Computed values

[DFT-HSE06] 4H-SiC (P63mc), Mg on Si's site next to Sc on Si's site, 4H polytype, charge -1, spin 1, on the hexagonal site of Si and the quasi-cubic site of Si, about C1 symmetry, nucleus: Si with 4 C at 1.85 to 1.89 Å, 3.44 Å from the atom with the most spin (remark: the ground state is unsure; the isotropic part lacks core polarization): A_iso(²⁹Si) = 15.1 MHz, ²⁹Si dipolar hyperfine coupling T (A∥ = a_iso + 2T) = -0.63 MHz
[rev-vdW-DF2] β-Ga₂O₃(010) with no adsorbed species, band of the Hf-Cl stretch of Cl bonded to Hf (one mode per cell) at the reacting site after the step HfCl4 → HfCl3* + Cl*, 1.4 nm² cell (remark: other bonds also changed, which the equation doesn't show; the product may have lower forms): mean internuclear distance r of the bonds taking part in the stretch = 2.319 Å
[r2SCAN+rVV10] single In atom on freestanding monolayer 1H-MoS₂ with a top-and-bottom S pair both substituted by O, where it lands (remark: the spin state depends on the k-mesh): Hirshfeld spin moment of In = 0.00 μ_B, total magnetisation = 1 μ_B
[r2SCAN ΔSCF on r2SCAN+rVV10 geometries] TiN(111) slab capped by a complete O plane in place of the next N plane, with one O–H bond per three capping O atoms, Ti atom (in Cl3Ti; bonded to 3 Cl, and to 3 O of the surface) of the adsorbed product of the step O-H* + TiCl4 → O-TiCl3* + HCl, coverage 1.08 per nm² (remark: its lab check passed, but had no case like this; an idealized termination; its calibration, in a metal, may not carry over; the product may have lower forms; less sure for a transition metal in a compound): Ti 2p3/2 core-level binding energy (CLBE, Fermi-level reference, aligned to one measured peak) = 456.17 eV